DFT results

r2SCAN run on low-density amorphous structure of InGaZnO4 at 5.53 grams per cubic centimetre, Zn atom (bonded to 5 O; to 4 O without the defect; 3.56 Å from the defect) at an O vacancy holding two H (charge 0; as two H on metals; the missing O was bonded to 4 In; nearest metals In at 2.1 Å, In at 2.3 Å, In at 2.3 Å, In at 2.5 Å and Zn at 3.5 Å) (remark: such values missed their lab check; a learned potential made the glass; the structure isn't a minimum in HSE06) finished: quadrupole coupling C_Q of ⁶⁷Zn = -15.8 MHz, field-gradient asymmetry η = 0.71